Calculated properties

When Bi incorporated on the Te sublattice (Bi$_{Te}$) (site 2 of 3) in Cd$_{4}$SeTe$_{3}$ (Pc, No. 7) (1 out of 12) is calculated with HSE06, the calculated energy gap between occupied and unoccupied states is 0.000 eV.
We ran r²SCAN on a film with its surfaces parallel to the (100) planes of intermetallic BaZnAl$_{3}$ (about 13 Å thick, with gallium in place of the outermost zinc) and found that its density of states within about 0.2 eV of the Fermi energy is 0.390 states/eV per atom.
We ran GGA-PBEsol on a neutral Mg vacancy (site 2 of 3) in Mg5Pt3 (P-1) (32-atom cell) and found that its density of states within about 0.4 eV of the Fermi energy is 0.344 states/eV per atom.
When Bi substituting for Pb in Ra2PbTeO6 (Fm-3m) (1 in 4) is calculated with HSE06 (remark: doubtful: it includes the strain energy of another functional's geometry), the ΔE$_{sub}$ is 1.73 eV.